{"compound": "Y2MnO4", "space_group": "I4/mmm, tetragonal", "method": "r2SCAN+U", "magnetization M [μ_B/atom]": 0.00}
{"compound": "CsPbO(CO3)", "space_group": "P1, triclinic", "method": "DFT-r2SCAN", "magnetization M [μ_B/atom]": 0.00}
{"compound": "Ti2CS", "space_group": "P63/mmc, hexagonal", "method": "DFT-PBE", "calculated VBM–CBM gap [eV]": 0.00, "measured": "band gap = 0 eV (MAX phase, a metal, no gap)"}
{"compound": "ThSn2O4", "space_group": "I4/mmm, tetragonal", "method": "DFT-r2SCAN", "volume per atom [Å³ per atom]": 16.9}